With r²SCAN, we obtain for Nb at the coincidence interface of Mo(110) with Al-terminated α-Al2O3(0001) (most stable site, one solute atom per 0.77 nm², matched at 11:4 surface cells, rotated by 7.1°, Al2O3 strained by 2.4% and -3.9%) (remark: an idealized interface, with no sites tried inside the Al2O3) a nearest O neighbour distance from the Nb solute of 2.02 Å, a nearest Mo neighbour distance from the Nb solute of 2.67 Å, a q_Bader of the Nb solute of 1.45 e and a Voronoi volume of the Nb solute of 13.8 Å³.